Calculated properties

Compound & Space group & System & Functional & Remark & Result \\
\hline
In$_{4}$NPAs$_{2}$ & Pmm2, No. 25 & neutral P-on-As antisite, 32-atom cell, from the pure elements & AM05 & doubtful: it includes the strain energy of another functional's geometry & formation energy -0.07 eV \\
Mg$_{4}$NiB$_{15}$ & P1, No. 1 & far pair & DFT (PBEsol) & doubtful: the reference from which the result counts may be unsound & interaction energy of the pair (negative for attraction) -1.060 eV \\
CsInBr$_{3}$ & P$\bar{1}$, No. 2 & - & DFT (PBEsol) & - & bulk modulus 9 GPa \\
Ca4Pd2Au & R-3m & neutral Au-on-Pd antisite, 28-atom cell & OFR2 & - & density of states within about 0.4 eV of the Fermi level 0.531 states/eV per atom \\
NaAlSe$_{2}$ & C2/m, No. 12 & neutral Se vacancy (3-fold site), 32-atom cell & DFT (LDA) & - & computed widest gap near the Fermi level 1.861 eV; computed gap between filled and empty levels 1.861 eV \\
SrMg2Bi2 & P-1 & Ca substituting for Sr, 1 in 5 & DFT (r2SCAN) & - & lattice constant a 4.684 Å; lattice constant b 4.686 Å; lattice constant c 7.548 Å; mean distance from the doped site to its 6 nearest neighbours 3.511 Å; change in volume per atom -0.830 % \\
BaPtGa & P2$_{1}$3, No. 198 & - & r2SCAN+rVV10+SOC & - & computed band gap 0.00 eV \\
ScInO(10$\bar{1}$1) surface & R$\bar{3}$m, No. 166 & 11.8 Å film & GAM & - & work function 3.42 eV \\
NbS$_{2}$ & P$\bar{6}$m2, No. 187 & two-dimensional structure, 1 layer & DFT (LDA) & - & cleavage energy 0.31 J/m2 \\
SrZn$_{2}$Sn$_{2}$(100) surface & P2$_{1}$/m, No. 11 & 9.4 Å film & r2SCAN+rVV10 & doubtful & density of states within about 0.2 eV of the Fermi level 0.245 states/eV per atom \\
NbIrCo$_{4}$ & F$\bar{4}$3m, No. 216 & neutral C interstitial defect, 24-atom cell, from the pure elements & DFT (PBEsol) & - & formation energy 1.56 eV \\
MgPdGa & P-62m & (10-10) surface, 14.9 Å film & DFT (PBEsol) & - & computed band gap 0.00 eV \\
V$_{2}$MnPd$_{8}$ & - & (100) thin film, about 13 Å thick (on the ordered crystal's own axes), with Ag for the outermost Pd & DFT (PBEsol) & doubtful & work function 4.04 eV \\
Au3Ag3In2 & P3m1 & (11-20) surface, 5.9 Å film & DFT (r2SCAN) & - & computed band gap 0.00 eV \\
Hf2MnB2 & P4/mbm & (101) surface, 5.8 Å film & DFT (PBEsol) & - & net magnetic moment 0.28 μB/atom \\
Zr4NiGe & I422 & (100) surface, 6.5 Å film & HSEsol & - & density of states within about 0.2 eV of the Fermi level 0.643 states/eV per atom \\
TiPd$_{5}$Sb & P4/mmm, No. 123 & Cd-for-Sb substitution, 1 in 4 & DFT (LDA) & - & density of states within about 0.4 eV of the Fermi level 0.513 states/eV per atom \\
Sb$_{2}$OS$_{2}$(110) surface & Cmc2$_{1}$, No. 36 & 14.8 Å film & HSEsol & - & ionization energy 6.11 eV \\
BaSrPt$_{2}$Al$_{3}$ & Cm, No. 8 & - & v2-sregTM & - & density of states within about 0.4 eV of the Fermi level 0.502 states/eV per atom \\
Al$_{6}$Te$_{5}$Se$_{3}$ & Pm, No. 6 & - & SG4 & doubtful: it includes the strain energy of another functional's geometry & formation energy -0.42 eV/atom \\
ScTiCu$_{4}$Al$_{2}$ & Fddd, No. 70 & - & DFT (r2SCAN) & - & lattice constant a 8.578 Å; lattice constant b 8.583 Å; lattice constant c 12.13 Å \\
HfPtAl(10$\bar{1}$0) surface & P$\bar{6}$2m, No. 189 & 12.3 Å film & hybrid DFT (HSE06) & - & computed band gap 0.00 eV \\
NbVNi12In2 & I4/mmm & - & DFT (r2SCAN) & - & formation energy -0.18 eV/atom \\
NbPt$_{4}$Pd$_{2}$(110) surface & C2/m, No. 12 & 10.7 Å film & r2SCAN+SOC & - & surface energy 2.08 J/m2 \\
AgBC4N4 & P-43m & P substituting for N, 1 in 16 & r2SCAN+D3(BJ) & - & substitution energy 1.53 eV \\
YTaN$_{2}$O(010) surface & Pmc2$_{1}$, No. 26 & 12.2 Å film & DFT (r2SCAN) & - & electron affinity 2.75 eV \\
MgZnCdHgTe$_{4}$ & I$\bar{4}$, No. 82 & - & DFT (PBEsol) & - & elastic constant C33 55.48 GPa; elastic constant C44 20.85 GPa; highest zone-centre vibration of the computed cell 254.0 cm⁻¹; energy of mixing from MgCd2HgTe4 and MgZn2HgTe4 in the I-4 structure 1.528 meV/atom; Poisson's ratio (Hill average) 0.338; longitudinal speed of sound in a polycrystal 3.271 km/s \\
Sc$_{5}$Rh$_{2}$Au & Fmmm, No. 69 & neutral Sc-on-Rh antisite, 32-atom cell & DFT (PBEsol) & - & density of states within about 0.4 eV of the Fermi level 1.078 states/eV per atom \\
Nb$_{4}$VC$_{5}$ & C2/m, No. 12 & S-for-C substitution (next to 4 Nb and 2 V), 1 in 15 & DFT (r2SCAN) & - & substitution energy -0.03 eV \\
Nb$_{2}$VAu & P4/mmm, No. 123 & - & MACE-MPA-0 (machine-learned potential) & - & formation energy -0.03 eV/atom \\
Sc$_{2}$V$_{2}$O$_{7}$ & C2/m, No. 12 & Ti-for-Sc substitution, 1 in 6 & DFT (PBEsol) & - & net spin moment of the cell 7 μB; largest spin moment on one atom 0.895 μB \\
YScAlIn$_{3}$Te$_{6}$ & C2, No. 5 & - & PET-OMAD-S (machine-learned potential) & - & transverse speed of sound in a polycrystal 1.838 km/s; elastic Debye temperature 196.7 K \\